Within r²SCAN, ordered Cs0.5Rb0.5Br3 (space group I422) is found to have a formation energy of -1.1 eV per atom. HCl (hydrogen chloride) (space group R-3c) was studied in r2SCAN+D4, where its field gradient Vzz at Cl equals 30.61 10²¹ V/m², its asymmetry η of the gradient at Cl equals 0.09, its quadrupole resonance frequency of ³⁵Cl equals 30.27 MHz and its quadrupole coupling of ³⁵Cl equals 60.46 MHz. Ba2Ge (space group Pnma) (temperature: 300) was studied in Boltzmann equation in PET-MAD, on a structure that the potential relaxed and DFT didn't, where its share of the lattice thermal conductivity that is tunnelling between modes at 300 K by the Boltzmann equation in a learned potential equals 18 %, its share of the heat-carrying phonons' scattering that is by four-phonon collisions at 300 K by the Boltzmann equation in a learned potential equals 15 % and its free path beyond which half of the heat is carried at 300 K by the Boltzmann equation in a learned potential equals 14.0 nm. LiBaInAs2 (space group Cmc21) was studied in HSE, where its magnetic moment equals 0.0 μB per atom. Within r2SCAN+rVV10, RbBrF4 (rubidium tetrafluoridobromate(III)) (space group I4/mcm) is found to have a formation energy of -1.8 eV per atom. ZrPtAl (space group P-62m) was studied in r²SCAN, where its density equals 9.78 g/cm³, its energy above competing phases equals -74 meV/atom, its cohesive energy equals 6.13 eV/atom and its states at Fermi level equals 0.65 per eV per atom. Within HSE, NH4GaF3 (space group Fm-3m) is found to have a calculated band gap of 5.1 eV. KTlCl4 (space group I41/a) was studied in r2SCAN, of the electrons alone, at long wavelengths, where its birefringence equals 0.016 and its refractive index equals 1.731. Sc2HfSe4 (space group Cmmm) was studied in r2SCAN+rVV10, for the best-conducting or the mean polarisation, where its energy of the lowest plasmon for the best-conducting or the mean polarisation equals 11.07 eV. Within r²SCAN, PtN2 (space group Pa-3) is found to have an electronic permittivity of 17.89, a lowest optical vibration at Γ of 179 cm⁻¹, a highest vibration at Γ, with the longitudinal shift of 905 cm⁻¹ and a polar coupling factor 1/ε∞ − 1/ε0 of 0.0042. Within r2SCAN, of the electrons alone, at long wavelengths, LiPaF6 (space group Fm-3m) is found to have a refractive index of 1.410 and a birefringence of 0.000. Within r²SCAN, Y2BiThO4 (space group P4/mmm) is found to have an energy above competing phases of 18 meV/atom and a states at Fermi level of 0.08 per eV per atom. Within r2SCAN+rVV10, Mg2AsI (space group P-3m1) is found to have a volume of 26 Å³ per atom. ZnGa2GeN4 (space group Pmn21) was studied in r2SCAN+rVV10, where its frequency of the strongest Raman line equals 566 cm⁻¹, its scattering efficiency of the strongest Raman line above 50 cm⁻¹ equals 78.8 10⁻⁹ per cm and steradian, its scattering efficiency of all the Raman lines above 50 cm⁻¹, longitudinal ones aside equals 261.8 10⁻⁹ per cm and steradian, its share of the strongest Raman line in the area of all above 50 cm⁻¹, longitudinal ones aside equals 30 % and its highest vibration at Γ, without the longitudinal shift equals 758 cm⁻¹. KLiTiO3 (space group Cmcm) was studied in HSE, where its calculated least direct gap equals 5.37 eV, its density equals 3.12 g/cm³ and its energy above competing phases equals 2 meV/atom. Within r²SCAN, CaSb2 (space group P21/m) is found to have a share of sunlight that a flat surface absorbs of 48 %, a plasmonic quality −ε1/ε2 at 300 nm of 0.19, a reflectance at 300 nm of 49 %, a transmittance of daylight through a film 10 nm thick of 18 % and a contrast of the reflectance between polarisations at 300 nm of 6 points. ZrBe2H2 (space group P-3m1) was studied in r²SCAN, where its volume equals 8 Å³ per atom. LiCoP2Se6 (space group R3) was studied in r2SCAN+rVV10, where its magnetic moment equals 0.0 μB per atom. NiSb2 (nickel diantimonide) (space group Pa-3) was studied in r²SCAN, where its density equals 8.13 g/cm³, its cohesive energy equals 3.40 eV/atom and its states at Fermi level equals 0.289 per eV per atom. In experiments on NiSb2 (nisbite, Pnnm), the density is 8 g/cm³ (calculated from X-ray cell). Within HSE, NaMnSb (space group P4/nmm) is found to have a calculated band gap of 1.3 eV. Within r²SCAN, K3BeF5 (space group I4/mcm) is found to have an electronic permittivity of 1.97. KNb2S4 (space group P-6m2) was studied in r2SCAN+rVV10, where its density equals 3.75 g/cm³, its energy above competing phases equals 7 meV/atom, its cohesive energy equals 5.28 eV/atom and its states at Fermi level equals 0.28 per eV per atom. Within r²SCAN, LiPtO2 (space group Pmmm) is found to have a volume of 11 Å³ per atom. Within HSE, TlIn(BO3)2 (space group R-3) is found to have a calculated least direct gap of 3.89 eV, a density of 6.63 g/cm³ and an energy above competing phases of -1 meV/atom. Within r²SCAN, MgH2 (magnesium dihydride) (space group P-3m1) is found to have a formation energy of -0.2 eV per atom. Experimentally, MgH2 (rutile, P42/mnm) has a formation enthalpy of -75.3 kJ/mol. RbCdIn7 (space group P4/mmm) was studied in r2SCAN+rVV10, where its share of sunlight that a flat surface absorbs equals 21 %, its plasmonic quality −ε1/ε2 at 633 nm equals 0.99, its reflectance at 633 nm equals 77 %, its transmittance of daylight through a film 10 nm thick equals 19 %, its contrast of the reflectance between polarisations at 633 nm equals 8 points and its mean ε2 of the transitions between bands from 800 to 2500 nm equals 65.3. Within anisotropic Eliashberg theory in PBEsol, ScZrSi2 (space group Amm2) is found to have a superconducting temperature by anisotropic Eliashberg theory of 0.0 K. Within r²SCAN, K2LiVO4 (space group I-4) is found to have a density of 2.77 g/cm³, an energy above competing phases of 28 meV/atom and a cohesive energy of 4.84 eV/atom. Within a learned potential, harmonic, on a structure that the potential relaxed and DFT didn't, NaAlSi3O8 (space group C2) (element: Na) is found to have a lowest optical phonon at Γ (negative if imaginary) by a learned potential of 53 cm⁻¹, a highest phonon at Γ without the LO shift by a learned potential of 1129 cm⁻¹, a lowest phonon among the waves that double the cell (negative if imaginary) by a learned potential of 44 cm⁻¹, a most imaginary phonon (negative, or 0 if there is none) by a learned potential of 0 cm⁻¹, a top of the phonon spectrum by a learned potential of 1199 cm⁻¹ and a mean phonon frequency by a learned potential of 522 cm⁻¹. Within r²SCAN, Ni2PtGa3 (space group Cmmm) is found to have a magnetic moment of 0.0 μB per atom. RuOsBeO (space group P3m1) was studied in r²SCAN, where its volume equals 10 Å³ per atom. BeGeN2 (space group Pmc21) (carriers: electrons) was studied in HSE06 with spin-orbit coupling where it matters, where its electron effective mass equals 0.31 electron masses.